Simulation summary

formula  case  method  Fermi-referenced Rh 3d5/2 XPS binding energy calibrated to a single measured peak [eV]  ΔEB(Rh 3d5/2) relative to the substrate line [eV]  initial-state component of the Rh 3d5/2 binding energy shift with respect to the substrate line [eV]  Rh 3d5/2 final-state shift vs. the substrate line [eV]
Rh(111) (clean surface)  surface Rh atom (bonded to 12 Rh; 2.2 Å below the surface's top heavy atom; one of 16 alike)  r2SCAN ΔSCF on r2SCAN+rVV10 geometries  307.41  0.19  0.15  0.04